Computed values

HfO2-on-silicon system with (001) substrate orientation, O atom (bonded to 2 Si at 1.64 to 1.74 Å with an angle of 148°; 1.7 Å from the defect's centre; 0.2 Å into the amorphous HfO2 from the interface) at a Si dangling bond (backed by two Si and one O) (charge -1; 0.1 Å into the Si from the interface) in a stack | r2SCAN ΔSCF on HSE06 geometries (remark: atoms' shifts narrowly missed their lab check; one small model of the interface) | core-level O 1s binding-energy shift (relative to the same atom without the defect) -0.87 eV
B on Si's site with added H near the interface of SiO2 on Si0.75Ge0.25(001) strained to Si, depth in Si0.75Ge0.25 = 3.5 Å, relative to interface 1 | HISS (remark: one site in one model; one charge is only metastable; its depth differs with its charge; the same calculation in HSE06 missed its lab check) | transition level above valence band of Si0.75Ge0.25 (-1/-2) 1.57 eV
Ni(CH2CHCH2)Cp adsorbed on Ni/Si-terminated NiSi(111) precovered with 7.8 Ni per nm², 1.16 nm² cell | optB88-vdW//rev-vdW-DF2 (remark: the same calculation in rev-vdW-DF2 missed its lab check on clean surfaces) | formation energy (against Ni(CH2CHCH2)Cp(g)) -3.54 eV
bare Cu(111), I atom (bonded to 3 Cu of the surface; one of 3 alike) of reacted SbI3 (split into Sb (on Cu) and 3 × I (on Cu)), coverage 1.14 per nm² | RPBE ΔSCF on r2SCAN+rVV10 geometries (remark: its lab check passed, but had no case like this; other products may be lower) | core-level I 3d5/2 binding energy (from the Fermi level, calibrated to one measured line) 619.43 eV
O-precovered Ru(0001) (0.25 ML, hcp sites, 2×2), C atom (in C4H11NSi; bonded to 3 H and C; 1.7 Å above the adsorbate-free surface's top heavy atom) of reacted SiH3(NEt2) (split into C4H11NSi (on O and Ru) and 2 × H (on Ru)), θ = 0.99 nm⁻² | RPBE ΔSCF on r2SCAN+rVV10 geometries (remark: not checked against measurements; other products may be lower) | core-level C 1s binding-energy shift (relative to C bonded to 3 H and C in gaseous SiH3(NEt2), after adding the adsorbate-free surface's work function) -0.94 eV
MoF6 + CH3CH2OH → Mo(CH3CH2O)F5 + HF (gas-phase protonolysis) | PBE0-D3(BJ)//ωB97X-D3(BJ) (remark: the same calculation in ωB97M-V missed its lab check on activation energies) | activation enthalpy at 298 K (from separated reactants, singlet path) 36.8 kJ/mol
bare Si(100), with buckled dimers (p(2×2)), surface Si atom (bonded to 3 Si, and to Ti of the adsorbate; 0.4 Å below the adsorbate-free surface's top heavy atom) beside intact adsorbed TiI4, coverage 0.85 per nm² | r2SCAN ΔSCF on r2SCAN+rVV10 geometries (remark: its lab check passed, but had no case like this; at best metastable, as a reacted form is lower) | initial-state part of the Si 2p3/2 shift (relative to the substrate's own line) -0.34 eV
amorphous mixed oxide of indium, gallium and zinc in the atomic proportions 3:1:1, O atom (bonded to 1 In, 1 Ga and 1 Zn; 1.75 Å from the defect) at interstitial H (charge -1; as a hydroxyl; nearest metals Zn at 2.5 Å, Ga at 2.7 Å, In at 2.7 Å, Zn at 2.7 Å and In at 2.9 Å) | LAK on r2SCAN geometries (remark: such values missed their lab check; a learned potential made the glass; it may ionize in a larger cell; metals trap two of the electrons, and in HSE06 such forms are almost never as stable as charge +1) | quadrupole coupling C_Q of ¹⁷O 3.45 MHz
product complex for the gas-phase ligand-exchange reaction TaH2(CH3)Cl2 + AlH3 → TaH3Cl2 + AlH2(CH3), multiplicity: singlet | PW6B95-D3(BJ)//ωB97X-D3(BJ) (remark: not checked against measurements) | enthalpy at 298 K relative to the separated reactants -165.5 kJ/mol
α-Al2O3 (0001) (hydroxylated, bridging OH: 15.3 nm⁻²), C atom (in C4FeO4; bonded to O and Fe; C-O 1.15 Å, C-Fe 1.75 Å; one of 2 alike) of the adsorbed product of the step Fe(CO)5 → Fe(CO)4* + CO, θ = 0.73 nm⁻² | r2SCAN on r2SCAN+rVV10 geometries (remark: the product may have lower forms) | Bader charge of C (ground state) 0.88 e
excess Zn atom in borophosphosilicate glass with B/Si = 3/14 and P/Si = 2/14, net charge +2, Fermi energy at midgap, cell average over ground-state sites | DD-PBE0 on r2SCAN geometries (remark: not checked against measurements; the glass is a bond-switching model) | solution energy (against a free Zn atom) -1.07 eV
S-modified Mo(110) (4.8 S nm⁻² added to the bare surface), recoil ejection of S from the surface, outward normal impulse on an outermost sulfur atom bound to the surface via 3 molybdenum neighbors, 0.84 nm² simulation cell at 0 K | r2SCAN molecular dynamics (remark: this method missed its lab check on differences between elements' cohesive energies; from the kinematics of one elastic head-on hit from behind, so not a sputtering threshold) | minimum He ion energy to give the threshold recoil 15.5 eV | minimum Ne ion energy to give the threshold recoil 6.47 eV | minimum Ar ion energy to give the threshold recoil 6.21 eV | minimum Kr ion energy to give the threshold recoil 7.66 eV | minimum Xe ion energy to give the threshold recoil 9.72 eV | minimum electron energy to give the threshold recoil 82.9 keV
zinc-blende ZnS, W interstitial | r2SCAN with HSE06 band edges (remark: a lower state may be missing; spin-orbit coupling matters here, and is left out; less sure for a partly filled d or f shell; the host's gap may be too narrow) | transition level above valence band (+2/+1) 1.79 eV | transition level below conduction band (+2/+1) 1.59 eV | transition level above valence band (+1/0) 2.62 eV | transition level below conduction band (+1/0) 0.75 eV | transition level above valence band (0/-1) 3.11 eV | transition level below conduction band (0/-1) 0.27 eV
fluorinated β-Ga2O3(010) (terminal F 2.9 nm⁻², bridging F 8.7 nm⁻²), surface Ga atom (bonded to 2 O and 2 F, and to Cl of the adsorbate; 1.2 Å below the adsorbate-free surface's top heavy atom) beside reacted HfCl4 (split into Cl3Hf (on F and Ga) and Cl (on Ga)), θ = 0.73 nm⁻² | HSE06 ΔSCF on r2SCAN+rVV10 geometries (remark: its lab check passed, but had no case like this; the surface is metastable, as it has a lower form; other products may be lower) | core-level Ga 2p3/2 binding-energy shift (relative to the substrate's own line) 0.51 eV
HfN (hafnium mononitride) (Fm-3m), migration of the P interstitial, ground state P on a N site with the N atom pushed out, 1 bar P2, dilute limit, no compound formation | RPBE + harmonic transition-state theory on rescaled r2SCAN geometries and vibrations (remark: not checked against measurements; the small cell strains the interstitial, raising its energy; the small cell strains the saddle, raising its energy) | log10 of the permeability in atoms/(m s) (100 °C) -92.0 | log10 of the permeability in atoms/(m s) (400 °C) -43.0 | log10 of the permeability in atoms/(m s) (800 °C) -20.2
amorphous In-Zn oxide (In:Zn = 1:5), O atom (neighbours Zn at 1.92 Å (which has 3 O), Zn at 1.94 Å (4 O), In at 2.13 Å (6 O); 3.17 Å from the defect) at interstitial H (charge -1; as H on metal; nearest metals Zn at 1.7 Å, Zn at 1.7 Å, Zn at 1.7 Å, Zn at 3.3 Å and Zn at 3.4 Å) | r2SCAN ΔSCF (remark: not checked against measurements; a learned potential made the glass; usually not the lowest form at this charge; without the cell's charged background, about 0.2 eV higher per unit of positive charge) | core-level O 1s binding-energy shift (relative to its element's mean in the defect-free film) -0.64 eV